Calculated properties

Compound  Space group  Theory  Remark  Result
hexagonal ordered Ta₀.₅Nb₀.₅Se₂  P6̄m2, #187  r2SCAN+rVV10  -  abs. cross section per particle volume (small sphere in water, 400–700 nm) 6.3 μm²/μm³; abs. cross section per particle volume (small sphere in water, 700–1350 nm) 2.8 μm²/μm³
orthorhombic cesium copper niobium telluride CsCu₂NbTe₄  Pna2₁, #33  r2SCAN+rVV10 shifted to the HSE06 gap  -  long-wavelength refractive index 2.83; electronic part of the relative permittivity (εel) 8.03; real refractive index (589 nm) 3.65; optical birefringence (λ → ∞) 0.114; birefringence at 589 nm 0.196; E_onset (direct absorption, α = 1/μm) 1.90 eV
Cs2Ca3(SO4)4  P21/c  r2SCAN  -  average electron effective mass 0.55 m_0
trigonal Ba₃Te₂S  P3̄m1, #164  r2SCAN with spin–orbit coupling  -  valence-band spin splitting 0.00 meV; coefficient α of the SOC-induced valence-band spin splitting 0.00 eV Å; conduction band spin-splitting energy 0.00 meV; conduction band spin splitting parameter αc 0.00 eV Å
trigonal strontium cadmium cobalt fluoride SrCdCoF₆  P3̄1c, #163  r2SCAN+U  -  E(VB) − E(VB−1) in the spin channel of the valence-band maximum 0.00 eV; absolute energy difference between the majority- and minority-spin VBMs 0.86 eV
TaPd9Zn2  P4/mmm  r2SCAN  -  resistivity–mean free path product along the worst axis 22.0 ×10⁻¹⁶ Ω m²
LiUF4  C2/c  r2SCAN+U  -  average net Bader charge per Li atom 0.92 e; average net Bader charge per U atom 2.40 e; average net Bader charge per F atom -0.83 e
trigonal Li₃Cu₄Ga₂ intermetallic  P3̄m1, #164  r2SCAN  -  unscreened plasma energy of the conduction electrons 7.58 eV; minimum principal-axis bare plasma energy ħω_p,min 6.26 eV; energy of the lowest plasmon mode 13.84 eV; plasmonic quality factor −ε1/ε2 at 633 nm 4.2; solar absorptance αs (opaque) 17 %; VLT (10 nm film) 53 %
trigonal strontium calcium phosphide SrCa₂P₂  P3̄m1, #164  r2SCAN+rVV10  -  average net Bader charge per Sr atom 1.45 e; average net Bader charge per Ca atom 1.39 e; average net Bader charge per P atom -2.12 e
CsKNpCl6  P-31c  r2SCAN+U  -  E above hull 42 meV/atom; crystallographic density Dx 3.20 g/cm3
cubic SrFeGa₃ intermetallic  Pm3̄m, #221  r2SCAN with spin–orbit coupling  -  local orbital moment on Fe for spin quantisation along the a axis 0.037 μB
Ni₃In₂Se₂ shandite  -  r2SCAN  -  wavelength at the reflectance minimum 440 nm; reflectivity at the dip wavelength 41 %
rhombohedral LaSAt  R3̄m, #166  r2SCAN+rVV10  -  average electron effective mass 1.40 m_0
orthorhombic strontium cobalt boride Sr₂CoB₁₀  Pbam, #55  r2SCAN  -  mean atomic volume 10.5 Å³ per atom
Ca2Pt3Ga4Sn  P-4m2  r2SCAN  -  unscreened plasma energy of the conduction electrons 5.21 eV; minimum principal-axis bare plasma energy ħω_p,min 3.25 eV; energy of the lowest plasmon mode 14.04 eV; plasmonic quality factor −ε1/ε2 at 633 nm 0.42; solar absorptance αs (opaque) 35 %; VLT (10 nm film) 30 %
Ba5Ga2Bi  I4/mcm  r2SCAN  -  nearest-neighbour Ga–Ga distance 2.59 Å; minimum Ba–Ga interatomic distance 3.49 Å; minimum Ba–Bi interatomic distance 3.76 Å
triclinic MnH₁₀C₈O₁₂  P1̄, #2  r2SCAN+U+rVV10 shifted to the HSE06 gap  -  E_onset (direct absorption, α = 1/μm) 4.12 eV; calculated excess of the optical onset over the energy gap 0.26 eV; E_onset (direct absorption, α = 10/μm) 4.44 eV; direct contribution to the absorption coefficient at 589 nm 0.00 per μm; maximum theoretical PV efficiency for a 0.5-micrometer-thick absorber (direct absorption only) 0.0 %
La2Mg3Zn3Ge3  P-62m  r2SCAN  -  solar absorptance αs (opaque) 46 %; VLT (10 nm film) 13 %; spectral extent of optical hyperbolicity 0.00 eV; average interband ε₂ between 800 and 2500 nm 16
monoclinic Ca₂Ag₃Ga intermetallic  Cm, #8  r2SCAN  metallic, and in good metals electrons carry most of the heat  Wiedemann–Franz electronic thermal conductivity at 300 K 22 W/(m K); bulk modulus divided by modulus of rigidity 3.07; longitudinal wave speed cL 3.71 km/s; sound velocity vT (shear mode) 1.77 km/s; mean sound velocity vm 1.99 km/s; Debye temperature 210 K; glass limit of κ_lat 0.51 W/(m K)
monoclinic BaMnP₂O₇  P2₁/c, #14  r2SCAN+U  -  elastic tensor component C11 103 GPa; elastic tensor component C12 48.4 GPa; elastic tensor component C13 40.9 GPa; elastic tensor component C22 123 GPa; elastic tensor component C23 38.3 GPa; elastic tensor component C33 80.8 GPa
cubic Y₃Al intermetallic  Pm3̄m, #221  r2SCAN  -  formation energy -0.19 eV per atom
monoclinic thallium palladium telluride TlPdTe  C2/m, #12  r2SCAN+rVV10  -  Fermi-level DOS projected onto Tl 6s orbitals (per eV per Tl atom) 0.094; Fermi-level DOS projected onto Tl 6p orbitals (per eV per Tl atom) 0.27; Fermi-level DOS projected onto Pd 4d orbitals (per eV per Pd atom) 0.14; Fermi-level DOS projected onto Te 5s orbitals (per eV per Te atom) 0.018; Fermi-level DOS projected onto Te 5p orbitals (per eV per Te atom) 0.27
Rb3CaHg2F9  P-3m1  HSE06  -  calculated minimum direct band gap 3.95 eV; calculated Eg (with SOC) 3.84 eV; calculated SOC-corrected minimum direct gap 3.84 eV
tetragonal indium bismuth antimonide In₂BiSb  P4̄m2, #115  r2SCAN+rVV10  -  mean atomic volume 36.2 Å³ per atom